First-principles data

Within r2SCAN ΔSCF on r2SCAN+rVV10 geometries, a surface Ti atom (bonded to F and 4 O, and to O of the adsorbate; 1.8 Å below the adsorbate-free surface's top heavy atom) beside reacted MoO2Cl2 (turned into Cl2FMoO2 (with F from the slab, on F and Ti)) on fluorinated anatase TiO2(101) bearing F at 5.2 terminal and 5.2 bridging sites per nm² (at a coverage of 0.86/nm²) (remark: its lab check passed, but had no case like this; other products may be lower; less sure for a transition metal in a compound) is found to have an initial-state part of the Ti 2p3/2 shift (relative to the substrate's own line) of 0.08 eV.